Calculated properties

Within PBE, Sn5SSeTe3 (space group I4mm, no. 107) ((110)-plane biaxial strain: +2%) is found to have an out-of-plane strain normal to (110) of -0.248 %.

Ba2TiSnO6 (space group P4/mmm) (-0.75% biaxial strain in the (110) plane) was studied in PBEsol, where its out-of-plane strain normal to (110) equals 0.460 %.

Within PBE, tetragonal Ba$_{2}$ScTaO$_{6}$ (space group P4/mmm, tetragonal) (+1% biaxial strain in the (110) plane) is found to have an out-of-plane strain normal to (110) of -0.585 %.

Within PBE, α-Ta5Si3 (space group I4/mcm) (-1% biaxial strain in the (110) plane) is found to have an out-of-plane strain normal to (110) of 0.702 %.

Within PBEsol, FeCo6Pt (space group P4/mmm) (-0.75% biaxial strain in the (110) plane) is found to have an out-of-plane strain normal to (110) of 0.545 %.

tetragonal Fe (iron) (space group I4/mmm, tetragonal) (-2.4% biaxial strain in the (110) plane) was studied in PBE, where its out-of-plane strain normal to (110) equals 2.540 %.

tetragonal Ba$_{3}$TiO$_{5}$ (space group I4/mcm, tetragonal) (-0.5% biaxial strain in the (110) plane) was studied in PBE, where its out-of-plane strain normal to (110) equals 0.455 %.

tetragonal YInF$_{6}$ (space group P4/mmm, tetragonal) (+1.5% biaxial strain in the (110) plane) was studied in r²SCAN, where its out-of-plane strain normal to (110) equals -1.461 %.

Within PBE, tetragonal Co$_{2}$NiSi$_{6}$ (space group I4/mmm, tetragonal) (+0.8% biaxial strain in the (110) plane) is found to have an out-of-plane strain normal to (110) of -0.936 %.

Within PBEsol, tetragonal Na$_{2}$MnCoAs$_{2}$ (space group P-4m2, tetragonal) (+1.6% biaxial strain in the (110) plane) (remark: doubtful) is found to have an out-of-plane strain normal to (110) of -0.605 %.

Within PBE+D3(BJ), tetragonal Ti$_{2}$CO$_{2}$ (space group I-4m2, tetragonal) (-2.4% biaxial strain in the (110) plane) is found to have an out-of-plane strain normal to (110) of 1.944 %.

Within PBEsol, tetragonal Pb$_{2}$HfTiO$_{6}$ (space group P4mm, tetragonal) (+0.8% biaxial strain in the (110) plane) is found to have an out-of-plane strain normal to (110) of -0.537 %.

Within PBE, tetragonal Ba$_{2}$ZrTiO$_{6}$ (space group P4/mmm, tetragonal) (-1.6% biaxial strain in the (110) plane) is found to have an out-of-plane strain normal to (110) of 1.078 %.

tetragonal KLaSn$_{2}$O$_{6}$ (space group P4/mmm, tetragonal) (+1.5% biaxial strain in the (110) plane) was studied in LDA, where its out-of-plane strain normal to (110) equals -1.130 %.

Within PBE, L12 NiPt$_{3}$ (space group Pm-3m, cubic) (-1.2% biaxial strain in the (110) plane) (remark: doubtful) is found to have an out-of-plane strain normal to (110) of 1.274 %.

Within PBEsol, tetragonal BaLiTeF (space group P4/nmm, tetragonal) (-2.4% biaxial strain in the (110) plane) is found to have an out-of-plane strain normal to (110) of 2.062 %.

Within PBEsol, tetragonal MnFe$_{2}$Pd$_{4}$Ni$_{5}$ (space group P4mm, tetragonal) (-2.4% biaxial strain in the (110) plane) is found to have an out-of-plane strain normal to (110) of 2.241 %.

chalcopyrite zinc germanium arsenide (-0.5% biaxial strain in the (110) plane) was studied in PBEsol, where its out-of-plane strain normal to (110) equals 0.320 %.

tetragonal Na$_{2}$MnGeS$_{4}$ (space group I-42m, tetragonal) (-2.4% biaxial strain in the (110) plane) was studied in PBEsol, where its out-of-plane strain normal to (110) equals 1.901 %.

Within PBE, tetragonal CoPd$_{2}$Ni (space group P4/mmm, tetragonal) (-1.5% biaxial strain in the (110) plane) is found to have an out-of-plane strain normal to (110) of 1.515 %.

Within PBEsol, tetragonal Pb$_{2}$ZrTiO$_{6}$ (PZT 50/50) (space group P4mm, tetragonal) (+2.4% biaxial strain in the (110) plane) is found to have an out-of-plane strain normal to (110) of -1.585 %.

Within r²SCAN, Cd2TeSe (space group P-4m2) (-3.6% biaxial strain in the (110) plane) is found to have an out-of-plane strain normal to (110) of 4.832 %.

Within PBE, tetragonal CoNi$_{2}$Si$_{6}$ (space group I4/mmm, tetragonal) (-0.5% biaxial strain in the (110) plane) is found to have an out-of-plane strain normal to (110) of 0.561 %.

tetragonal SrCu$_{2}$O$_{2}$ (space group I4$_{1}$/amd, tetragonal) (-1% biaxial strain in the (110) plane) was studied in r²SCAN, where its out-of-plane strain normal to (110) equals 1.397 %.

tetragonal PbVO$_{3}$ (space group P4mm, tetragonal) (+0.8% biaxial strain in the (110) plane) was studied in r²SCAN, where its out-of-plane strain normal to (110) equals -0.283 %.

β-dimolybdenum nitride (+1% biaxial strain in the (110) plane) was studied in PBE, where its out-of-plane strain normal to (110) equals -0.794 %.

Within PBEsol, tetragonal CaCoNiAs$_{2}$ (space group I-4m2, tetragonal) (+1% biaxial strain in the (110) plane) is found to have an out-of-plane strain normal to (110) of -1.217 %.

Within PBEsol, β-tin (space group I4$_{1}$/amd, tetragonal) (+0.5% biaxial strain in the (110) plane) is found to have an out-of-plane strain normal to (110) of -0.385 %.

Within PBE, Cs2NaAuCl6 (space group I4/mmm) (-1.2% biaxial strain in the (110) plane) is found to have an out-of-plane strain normal to (110) of 0.439 %.

tetragonal LuNi$_{2}$B$_{2}$C (lutetium nickel borocarbide) (space group I4/mmm, tetragonal) (-0.5% biaxial strain in the (110) plane) was studied in PBE, where its out-of-plane strain normal to (110) equals 0.315 %.

tetragonal ordered Hg$_{0.5}$Zn$_{0.5}$Al$_{3}$ (space group P4/mmm, tetragonal) (+1.2% biaxial strain in the (110) plane) was studied in r²SCAN, where its out-of-plane strain normal to (110) equals -1.025 %.

Within PBEsol, tetragonal KMgP (space group P4/nmm, tetragonal) (-3% biaxial strain in the (110) plane) is found to have an out-of-plane strain normal to (110) of 1.350 %.